First-principles data

Task: estimate the LDA on r²SCAN+rVV10 geometries result for a free-standing (001) film of 6 cation layers cut from monoclinic (P21/c) ZrO2 (2×1 cell, bare, doped with 2 Y for Zr and 1 O vacancy per 54 Å² cell, dopants in the outermost cation layer) (remark: not checked against measurements).
Answer: solution energy E_sol with respect to C-type Y2O3 and monoclinic ZrO2 -0.247 eV per Y and vacuum-level offset of the doped film minus that of the undoped film (dopant-side face relative to the opposite face) -1.11 eV

Task: estimate the r²SCAN+rVV10 result for a substrate-free HfO2 film 6 cation layers thick, cut parallel to the (101) plane of the tetragonal P42/nmc crystal (indexed to 3.6 Å × 3.6 Å × 5.2 Å, 2 H2O adsorbed on either face, 2 Y for Hf with 1 O vacancy per 45 Å² of cell area, dopants mid-slab) (remark: not checked against measurements; the doped film is only metastable).
Answer: solution energy E_sol with respect to C-type Y2O3 and monoclinic HfO2 -0.381 eV per Y

Task: estimate the r²SCAN+rVV10 result for a freestanding Hf0.5Zr0.5O2 membrane with (010) faces and 6 cation layers, derived from the polar oIII polymorph (Pca2_1) (polar axis c, Hf and Zr in alternate planes, 2×1 cell, bare, doped with 2 Y for Hf and 1 O vacancy per 53 Å² cell, dopants in the outermost cation layer) (remark: not checked against measurements).
Answer: solution energy E_sol with respect to C-type Y2O3 and monoclinic HfO2 -0.157 eV per Y and vacuum-level offset of the doped film minus that of the undoped film (dopant-side face relative to the opposite face) -1.66 eV